Relaxed structures from a DFT study of V on Si's site at the C core of the 90° Shockley partial in SiC (F-43m)

They can include metastable forms and reference structures, such as a clean host or a free molecule. Learned potentials proposed many of the starting structures, and made any amorphous part.

The defect in the dipole's cell (C288Si287V, charge -1, net moment 2 μB), relaxed in r2SCAN:
576
Lattice="15.0888 -15.1411 0.0158 16.9147 15.1411 -0.0209 0 0 12.3218" pbc="T T T"
C 8.446 -7.866 0.012
Si 15.61 -7.253 0.006
C 15.644 -5.363 0.006
C 20.924 -5.39 0.008
Si 22.697 -4.792 0.024
Si 6.599 -4.691 0.009
Si 17.433 -4.735 0.005
C 22.746 -2.919 0.024
C 27.83 -2.906 0.011
C 6.522 -2.8 0.005
C 12.194 -2.82 0
C 17.536 -2.848 0.003
Si 2.87 -2.195 0.01
Si 14.034 -2.196 0.004
Si 19.339 -2.224 -0.001
C 2.612 -0.308 0.032
C 14.294 -0.313 0.005
Si 0.806 0.322 0.004
Si 6.049 0.361 0.016
C 16.282 2.211 0.001
C 27.277 2.178 -0.002
Si 18.09 2.838 -0.001
Si 12.827 2.898 0.001
C 18.158 4.732 0.002
C 23.556 4.704 0.012
C 12.869 4.764 0.006
Si 19.958 5.349 0.006
Si 25.359 5.348 -0.001
Si 14.632 5.378 0.004
C 9.34 7.239 -0.001
C 14.636 7.255 0.007
C 19.969 7.252 0.001
Si 11.102 7.854 0.021
Si 16.401 7.888 0
Si 21.758 7.89 0.004
C 11.076 9.716 0.049
C 16.361 9.775 -0.004
C 21.73 9.793 -0.006
Si 12.818 10.363 0.007
Si 18.125 10.409 -0.008
C 18.027 12.299 -0.016
Si 14.458 12.914 -0.017
Si 10.914 0.501 0.139
Si 23.576 2.767 0.065
Si 24.51 -2.326 0.159
C 25.067 -0.543 0.484
Si 8.814 0.505 1.165
C 26.555 -0.478 1.317
C 9.409 -2.728 1.448
C 13.053 -12.93 1.543
Si 14.813 -12.294 1.548
C 14.74 -10.404 1.547
C 20.031 -10.37 1.53
Si 11.145 -9.779 1.548
Si 16.506 -9.772 1.547
C 11.141 -7.866 1.545
C 16.49 -7.887 1.545
C 21.775 -7.888 1.539
Si 18.26 -7.254 1.545
Si 12.935 -7.244 1.547
C 18.287 -5.377 1.545
C 7.55 -5.29 1.545
C 12.969 -5.345 1.547
Si 20.062 -4.761 1.549
Si 9.367 -4.655 1.507
Si 14.774 -4.726 1.547
C 20.138 -2.89 1.544
C 14.878 -2.835 1.549
Si 16.698 -2.204 1.542
Si 11.338 -2.148 1.527
C 22.152 -0.446 1.511
C 16.936 -0.319 1.529
Si 18.773 0.302 1.505
Si 30.163 0.316 1.511
C 3.26 2.228 1.532
C 13.65 2.22 1.542
C 18.972 2.195 1.531
C 8.449 2.318 1.466
Si 15.431 2.849 1.542
Si 20.818 2.79 1.535
Si 26.288 2.788 1.542
Si 4.982 2.902 1.516
Si 10.201 2.946 1.525
C 15.498 4.737 1.543
C 20.856 4.705 1.542
C 26.276 4.717 1.532
C 10.221 4.793 1.539
Si 6.697 5.399 1.508
Si 11.991 5.381 1.545
Si 17.28 5.366 1.541
C 17.292 7.259 1.541
C 22.67 7.259 1.546
Si 13.746 7.875 1.547
Si 19.073 7.889 1.539
C 13.71 9.752 1.548
C 19.04 9.787 1.534
Si 15.458 10.398 1.536
Si 20.819 10.432 1.533
C 15.364 12.283 1.522
Si 17.102 12.931 1.522
C 16.881 14.823 1.517
Si 23.545 -7.295 1.552
Si 7.547 -7.224 1.556
C 23.537 -5.451 1.563
Si 25.281 -4.828 1.629
C 3.822 -2.812 1.554
Si 21.915 -2.284 1.562
Si 26.937 -2.317 1.559
Si 5.607 -2.143 1.567
C 5.334 -0.256 1.613
C 11.757 -0.297 1.59
Si 3.478 0.343 1.563
Si 13.502 0.329 1.56
C 24.475 2.239 1.617
Si 22.664 5.33 1.56
C 11.989 7.242 1.556
C 25.239 -2.985 1.721
V 24.092 0.234 1.961
C 9.092 -0.275 2.893
Si 8.6 -2.101 3.021
C 29.265 -0.331 3.01
Si 21.376 0.237 3.019
Si 27.372 0.279 2.964
Si 7.579 2.946 3.015
C 7.581 4.798 3.043
C 15.715 -12.926 3.087
Si 17.463 -12.287 3.091
C 12.056 -10.413 3.086
C 17.395 -10.404 3.086
Si 13.836 -9.779 3.086
Si 19.149 -9.763 3.081
C 8.446 -7.87 3.094
C 13.825 -7.884 3.085
C 19.13 -7.894 3.084
Si 15.608 -7.256 3.085
Si 20.894 -7.279 3.082
Si 10.24 -7.222 3.082
C 15.644 -5.367 3.085
C 20.897 -5.428 3.089
C 10.257 -5.295 3.07
Si 22.663 -4.851 3.099
Si 12.082 -4.7 3.086
Si 17.43 -4.738 3.085
Si 6.651 -4.634 3.092
C 22.652 -3.036 3.105
C 17.529 -2.852 3.083
C 27.839 -2.9 3.098
C 12.164 -2.802 3.097
C 6.644 -2.666 3.091
Si 2.863 -2.198 3.087
Si 14.024 -2.19 3.092
Si 19.324 -2.229 3.08
C 2.62 -0.307 3.086
C 14.296 -0.307 3.113
C 19.544 -0.344 3.065
Si 0.818 0.323 3.068
Si 10.865 0.347 3.092
Si 16.107 0.321 3.087
C 21.689 2.144 3.089
C 11.016 2.237 3.061
C 16.29 2.211 3.079
C 27.248 2.179 3.058
C 5.823 2.35 3.068
Si 18.098 2.835 3.073
Si 29.033 2.825 3.058
Si 12.793 2.854 3.077
C 12.848 4.734 3.084
C 18.164 4.733 3.078
C 23.556 4.697 3.124
Si 25.361 5.341 3.079
Si 9.344 5.398 3.074
Si 14.621 5.363 3.082
Si 19.965 5.352 3.08
C 9.338 7.248 3.084
C 14.629 7.245 3.085
C 19.98 7.263 3.078
Si 11.106 7.847 3.101
Si 16.396 7.882 3.08
Si 21.773 7.906 3.082
C 11.088 9.696 3.126
C 16.358 9.771 3.075
C 21.762 9.832 3.073
Si 12.82 10.362 3.092
Si 18.121 10.406 3.072
C 18.022 12.296 3.062
Si 14.454 12.921 3.053
Si 6.013 0.5 3.215
Si 23.568 2.76 3.155
Si 24.32 -2.333 3.306
C 23.754 -0.604 3.95
Si 8.105 0.51 4.25
C 22.235 -0.522 4.474
C 26.713 -0.385 4.547
C 8.439 2.319 4.55
C 13.04 -12.935 4.62
Si 14.807 -12.3 4.626
C 14.736 -10.409 4.628
C 20.03 -10.367 4.631
Si 11.15 -9.778 4.626
Si 16.504 -9.776 4.627
C 11.141 -7.869 4.621
C 16.487 -7.89 4.626
C 21.778 -7.886 4.623
Si 18.257 -7.259 4.624
Si 23.547 -7.287 4.64
Si 7.544 -7.227 4.634
Si 12.935 -7.247 4.624
C 12.97 -5.35 4.622
C 18.281 -5.384 4.627
C 23.544 -5.438 4.649
C 7.548 -5.295 4.631
Si 20.054 -4.775 4.626
Si 9.364 -4.659 4.622
Si 14.774 -4.729 4.625
C 20.114 -2.911 4.63
C 3.804 -2.831 4.621
C 14.882 -2.841 4.626
C 9.401 -2.731 4.619
Si 21.881 -2.342 4.629
Si 26.951 -2.277 4.63
Si 16.696 -2.206 4.623
Si 5.572 -2.144 4.627
C 16.934 -0.321 4.624
Si 3.416 0.335 4.645
Si 13.438 0.34 4.649
Si 18.743 0.307 4.604
Si 30.145 0.311 4.566
C 3.254 2.228 4.621
C 13.638 2.221 4.622
C 18.958 2.2 4.616
Si 15.428 2.845 4.618
Si 20.795 2.805 4.613
Si 26.336 2.806 4.631
Si 4.978 2.908 4.62
Si 10.196 2.9 4.599
C 15.496 4.734 4.622
C 20.847 4.715 4.624
C 26.282 4.716 4.617
C 10.217 4.764 4.61
Si 22.653 5.341 4.643
Si 6.699 5.397 4.595
Si 11.985 5.369 4.626
Si 17.279 5.362 4.618
C 11.987 7.234 4.638
C 17.29 7.254 4.619
C 22.665 7.264 4.628
Si 13.746 7.868 4.626
Si 19.071 7.884 4.618
C 13.713 9.742 4.626
C 19.036 9.78 4.611
Si 15.458 10.397 4.614
Si 20.813 10.422 4.612
C 15.364 12.287 4.599
Si 17.104 12.932 4.599
C 16.885 14.825 4.581
Si 25.302 -4.834 4.684
C 25.286 -2.996 4.741
Si 11.294 -2.152 4.652
C 5.161 -0.282 4.681
C 11.575 -0.268 4.695
C 24.562 2.142 4.737
Si 24.962 0.241 4.989
C 7.823 -0.283 5.961
C 10.27 -5.325 6.15
Si 8.317 -2.136 6.093
C 19.61 -0.343 6.118
C 29.357 -0.338 6.122
Si 21.48 0.24 6.065
Si 27.558 0.26 6.079
C 21.688 2.148 6.141
C 5.874 2.255 6.144
Si 7.588 2.932 6.102
C 7.58 4.786 6.129
Si 9.346 5.384 6.149
C 18.027 12.298 6.143
Si 14.466 12.909 6.141
C 15.71 -12.926 6.168
Si 17.458 -12.286 6.171
C 12.055 -10.413 6.168
C 17.396 -10.399 6.168
Si 13.836 -9.778 6.169
Si 19.148 -9.744 6.163
C 8.442 -7.877 6.175
C 13.823 -7.882 6.167
C 19.137 -7.873 6.165
Si 15.607 -7.255 6.167
Si 20.907 -7.257 6.163
Si 10.24 -7.238 6.162
C 15.641 -5.365 6.168
C 20.927 -5.387 6.169
Si 22.703 -4.788 6.186
Si 6.598 -4.692 6.17
Si 12.089 -4.714 6.162
Si 17.429 -4.737 6.166
C 22.754 -2.909 6.19
C 27.844 -2.917 6.169
C 6.522 -2.801 6.166
C 12.192 -2.822 6.162
C 17.529 -2.849 6.167
Si 2.871 -2.195 6.17
Si 14.032 -2.197 6.165
Si 19.327 -2.226 6.159
C 2.613 -0.308 6.191
C 14.291 -0.314 6.167
Si 0.808 0.322 6.162
Si 16.093 0.321 6.155
Si 6.048 0.361 6.177
C 16.282 2.21 6.16
C 27.269 2.158 6.161
C 11.073 2.345 6.154
Si 18.089 2.838 6.155
Si 23.543 2.751 6.218
Si 29.042 2.829 6.151
Si 12.827 2.897 6.162
C 18.157 4.731 6.161
C 23.549 4.684 6.184
C 12.869 4.763 6.167
Si 19.956 5.349 6.162
Si 25.351 5.331 6.16
Si 14.632 5.377 6.164
C 9.341 7.236 6.16
C 14.636 7.255 6.166
C 19.968 7.252 6.161
Si 11.105 7.848 6.182
Si 16.401 7.887 6.16
Si 21.756 7.889 6.164
C 11.082 9.706 6.21
C 16.361 9.775 6.155
C 21.729 9.792 6.155
Si 12.824 10.356 6.166
Si 18.125 10.408 6.152
Si 24.524 -2.311 6.316
Si 10.914 0.5 6.299
C 25.084 -0.494 6.802
Si 8.814 0.505 7.326
C 26.604 -0.491 7.492
C 9.408 -2.73 7.609
C 8.45 2.317 7.627
C 13.055 -12.933 7.703
Si 14.814 -12.295 7.708
C 14.74 -10.405 7.708
C 20.032 -10.369 7.691
Si 11.131 -9.803 7.709
Si 16.507 -9.771 7.707
C 11.13 -7.883 7.706
C 16.491 -7.885 7.706
C 21.777 -7.886 7.7
Si 12.929 -7.252 7.708
Si 18.262 -7.252 7.705
Si 23.548 -7.296 7.712
Si 7.544 -7.228 7.717
C 23.543 -5.451 7.722
C 12.964 -5.351 7.708
C 18.291 -5.372 7.706
C 7.548 -5.293 7.706
Si 20.068 -4.756 7.708
Si 9.366 -4.658 7.668
Si 14.77 -4.729 7.708
C 20.146 -2.874 7.704
C 3.821 -2.811 7.714
C 14.874 -2.837 7.711
Si 21.924 -2.277 7.717
Si 26.963 -2.33 7.718
Si 16.693 -2.205 7.705
Si 5.607 -2.143 7.728
Si 11.337 -2.15 7.688
C 22.165 -0.387 7.659
C 16.928 -0.319 7.694
Si 3.478 0.343 7.723
Si 13.501 0.328 7.722
Si 18.754 0.307 7.668
Si 30.174 0.313 7.667
C 3.261 2.228 7.693
C 13.65 2.219 7.703
C 18.962 2.197 7.693
Si 26.267 2.727 7.707
Si 15.43 2.849 7.703
Si 20.8 2.799 7.696
Si 4.983 2.903 7.677
Si 10.202 2.945 7.686
C 15.498 4.737 7.704
C 20.849 4.708 7.703
C 26.245 4.67 7.695
C 10.222 4.792 7.7
Si 22.656 5.329 7.723
Si 6.698 5.4 7.669
Si 11.992 5.378 7.706
Si 17.279 5.366 7.702
C 11.991 7.238 7.718
C 17.291 7.259 7.701
C 22.667 7.256 7.707
Si 13.748 7.873 7.708
Si 19.072 7.889 7.7
C 13.713 9.749 7.71
C 19.039 9.787 7.695
Si 15.46 10.396 7.697
Si 20.818 10.432 7.694
C 15.369 12.281 7.683
Si 17.106 12.93 7.683
C 16.888 14.822 7.676
Si 25.291 -4.838 7.784
C 5.334 -0.256 7.773
C 11.756 -0.299 7.751
C 24.382 2.11 7.811
C 25.262 -2.996 7.868
Si 23.914 0.229 8.034
C 9.092 -0.276 9.054
Si 27.417 0.269 9.115
C 15.716 -12.926 9.247
C 12.054 -10.417 9.246
C 17.396 -10.403 9.247
Si 13.835 -9.78 9.246
Si 19.151 -9.761 9.242
C 13.824 -7.885 9.246
C 19.132 -7.891 9.244
Si 15.609 -7.255 9.246
Si 20.896 -7.276 9.242
Si 10.236 -7.228 9.243
C 15.645 -5.366 9.246
C 20.903 -5.421 9.248
C 10.256 -5.298 9.23
Si 12.08 -4.702 9.248
Si 17.432 -4.735 9.246
C 17.533 -2.849 9.244
Si 2.863 -2.197 9.248
Si 19.327 -2.225 9.243
Si 8.599 -2.102 9.181
C 2.621 -0.307 9.247
C 19.546 -0.338 9.223
C 29.289 -0.334 9.168
Si 0.819 0.323 9.23
Si 21.346 0.262 9.193
C 11.017 2.237 9.222
C 16.288 2.211 9.242
C 27.251 2.17 9.217
C 5.823 2.35 9.229
Si 18.094 2.838 9.239
Si 29.034 2.823 9.216
Si 7.579 2.946 9.175
Si 12.793 2.854 9.239
C 12.848 4.734 9.246
C 18.162 4.734 9.241
C 7.581 4.798 9.204
Si 25.353 5.331 9.243
Si 9.344 5.397 9.235
Si 14.621 5.363 9.245
Si 19.962 5.354 9.244
C 9.34 7.247 9.244
C 14.629 7.245 9.247
C 19.978 7.264 9.24
Si 16.396 7.882 9.242
Si 21.771 7.908 9.242
C 16.358 9.771 9.238
C 21.76 9.833 9.233
Si 18.122 10.406 9.234
C 18.022 12.296 9.225
Si 14.462 12.918 9.216
Si 17.464 -12.287 9.252
C 8.442 -7.878 9.254
Si 22.669 -4.849 9.255
Si 6.65 -4.634 9.252
C 22.673 -3.026 9.252
C 27.847 -2.904 9.265
C 12.162 -2.804 9.258
C 6.643 -2.666 9.251
Si 14.023 -2.19 9.254
C 14.293 -0.307 9.275
Si 10.865 0.347 9.253
Si 16.103 0.323 9.252
C 21.663 2.154 9.26
Si 23.538 2.761 9.341
C 23.547 4.688 9.283
Si 11.108 7.845 9.262
C 11.091 9.694 9.288
Si 12.824 10.359 9.256
Si 24.356 -2.354 9.419
Si 6.012 0.5 9.376
C 23.844 -0.519 9.875
Si 8.105 0.51 10.411
C 22.311 -0.51 10.574
C 26.749 -0.369 10.69
Si 30.149 0.312 10.731
C 8.439 2.319 10.711
C 16.886 14.825 10.745
C 13.042 -12.934 10.779
Si 14.809 -12.299 10.786
C 14.737 -10.407 10.787
C 20.03 -10.366 10.791
Si 11.152 -9.775 10.787
Si 16.505 -9.774 10.787
C 11.142 -7.866 10.782
C 16.489 -7.888 10.787
C 21.778 -7.885 10.783
Si 18.26 -7.256 10.784
Si 23.547 -7.287 10.799
Si 7.544 -7.225 10.794
Si 12.937 -7.245 10.785
C 18.286 -5.378 10.786
C 23.543 -5.437 10.806
C 7.548 -5.294 10.791
C 12.972 -5.349 10.782
Si 20.061 -4.769 10.787
Si 25.298 -4.83 10.84
Si 9.364 -4.659 10.782
Si 14.776 -4.728 10.786
C 20.134 -2.897 10.785
C 3.804 -2.83 10.783
C 14.884 -2.84 10.786
C 9.401 -2.731 10.78
Si 21.908 -2.335 10.778
Si 26.948 -2.265 10.79
Si 11.294 -2.152 10.813
Si 16.699 -2.205 10.786
Si 5.572 -2.144 10.788
C 5.16 -0.282 10.842
C 16.938 -0.32 10.785
Si 3.415 0.335 10.807
Si 13.437 0.34 10.811
Si 18.748 0.31 10.773
C 3.253 2.228 10.782
C 13.638 2.221 10.784
C 18.956 2.202 10.782
Si 15.427 2.846 10.781
Si 20.791 2.809 10.792
Si 26.343 2.813 10.789
Si 4.978 2.908 10.78
Si 10.196 2.901 10.76
C 15.495 4.734 10.784
C 20.846 4.717 10.789
C 26.284 4.721 10.777
C 10.217 4.765 10.771
Si 22.652 5.348 10.804
Si 6.699 5.398 10.755
Si 11.985 5.37 10.788
Si 17.279 5.363 10.782
C 11.987 7.235 10.801
C 17.29 7.255 10.781
C 22.664 7.268 10.785
Si 13.746 7.869 10.79
Si 19.071 7.885 10.78
C 13.712 9.744 10.792
C 19.036 9.78 10.774
Si 15.458 10.398 10.778
Si 20.813 10.423 10.773
C 15.364 12.288 10.765
Si 17.104 12.933 10.763
C 25.272 -2.987 10.889
C 11.574 -0.268 10.856
C 24.567 2.15 10.88
Si 24.99 0.261 11.077
C 7.824 -0.283 12.122
Si 21.55 0.236 12.249
Si 27.549 0.28 12.242
C 15.709 -12.926 12.33
Si 17.457 -12.285 12.332
C 12.062 -10.404 12.328
C 17.395 -10.399 12.328
Si 13.84 -9.774 12.329
Si 19.148 -9.745 12.324
C 13.826 -7.878 12.327
C 19.136 -7.874 12.325
Si 20.906 -7.258 12.324
Si 10.245 -7.231 12.323
C 10.273 -5.319 12.31
Si 12.091 -4.71 12.323
Si 8.318 -2.135 12.254
C 19.634 -0.344 12.267
C 29.35 -0.333 12.287
Si 16.097 0.322 12.317
C 21.714 2.148 12.306
C 5.874 2.255 12.305
C 11.073 2.346 12.315
Si 29.046 2.838 12.31
Si 7.588 2.933 12.263
C 7.58 4.787 12.289
Si 9.345 5.386 12.31
